{"formula": "tetragonal Mg2HgZnSe4", "sg": "I-42m", "xc": "HSE06", "calculated lowest direct bandgap [eV]": 2.09, "calculated band gap including spin-orbit coupling [eV]": 1.96}
{"formula": "tetragonal Zn2GeSiAs4", "sg": "I-4", "xc": "HSE06", "calculated lowest direct bandgap [eV]": 1.59}
{"formula": "cubic Rb2LiScCl6", "sg": "Fm-3m", "xc": "HSE06", "calculated lowest direct bandgap [eV]": 5.35}
{"formula": "orthorhombic Sr2Ga2O5", "sg": "Pbca", "xc": "HSE06", "calculated lowest direct bandgap [eV]": 4.83, "density ρ [g/cm³]": 5.05, "formation energy with respect to competing phases [meV per atom]": 8}